DFT results

At the r²SCAN+rVV10 level, WF6 on clean TaC(100) (coverage 0.78 per nm², intact) shows a d_min(F_ads-Ta_surf) of 2.11 Å, a d_min(W_ads-C_surf) of 2.06 Å and a largest change in tungsten-fluorine bond length on adsorption of 0.267 Å.